{"compound": "Cu4ZnO3", "space_group": "C2", "method": "r²SCAN", "density [g/cc]": 6.80, "E_compound − E_competing phases [meV per atom]": 54, "atomization energy per atom [eV/atom]": 3.94, "total DOS at the Fermi energy [per eV per atom]": 0.11}
{"compound": "SnRuTeO7", "space_group": "P21/c", "method": "r2SCAN+rVV10", "density [g/cc]": 6.82, "atomization energy per atom [eV/atom]": 4.59}
{"compound": "gamma-LaB₃O₆", "system": "NM calculation", "experimental value": "LaB3O6 (C2/c): density = 4.2 g/cm³ (single crystal, X-ray density, X-ray diffraction)", "method": "r²SCAN", "density [g/cc]": 4.96, "atomization energy per atom [eV/atom]": 6.90}
{"compound": "Hf₂TeO₆", "space_group": "P2₁/c, #14", "method": "r2SCAN+rVV10", "density [g/cc]": 8.64, "E_compound − E_competing phases [meV per atom]": 36, "atomization energy per atom [eV/atom]": 6.59}
{"compound": "CuHfVO₅", "space_group": "Cmc2₁, #36", "method": "r²SCAN", "density [g/cc]": 6.42, "E_compound − E_competing phases [meV per atom]": 126, "atomization energy per atom [eV/atom]": 6.15}
{"compound": "ScNi5", "space_group": "P63mc", "method": "r²SCAN", "density [g/cc]": 7.71, "E_compound − E_competing phases [meV per atom]": 38, "atomization energy per atom [eV/atom]": 4.78, "total DOS at the Fermi energy [per eV per atom]": 0.88}
{"compound": "Sc(AsF₆)F₂", "space_group": "P2₁/c, #14", "method": "r2SCAN+rVV10", "density [g/cc]": 3.08, "E_compound − E_competing phases [meV per atom]": 22, "atomization energy per atom [eV/atom]": 4.48}
{"compound": "MnInAl2", "space_group": "I4/mmm", "method": "r²SCAN", "density [g/cc]": 5.46, "E_compound − E_competing phases [meV per atom]": 194, "atomization energy per atom [eV/atom]": 3.21, "total DOS at the Fermi energy [per eV per atom]": 0.38}
{"compound": "CaYH4", "space_group": "P4/mmm", "method": "r²SCAN", "density [g/cc]": 2.99, "E_compound − E_competing phases [meV per atom]": 34, "atomization energy per atom [eV/atom]": 3.29, "total DOS at the Fermi energy [per eV per atom]": 0.25}
{"compound": "LaHfFe₂", "space_group": "P3m1, #156", "method": "r²SCAN", "density [g/cc]": 8.40, "E_compound − E_competing phases [meV per atom]": 279, "atomization energy per atom [eV/atom]": 4.82, "total DOS at the Fermi energy [per eV per atom]": 0.78}
{"compound": "α′-NaV₂O₅", "experimental value": "NaV2O5 (α', Pmn21): density = 3.42 g/cm³ (directly measured density)", "method": "r2SCAN+U", "density [g/cc]": 3.50, "E_compound − E_competing phases [meV per atom]": -4}
{"compound": "InTaN", "space_group": "Ima2, #46", "method": "r²SCAN", "density [g/cc]": 10.85, "E_compound − E_competing phases [meV per atom]": 82, "atomization energy per atom [eV/atom]": 5.87, "total DOS at the Fermi energy [per eV per atom]": 0.19}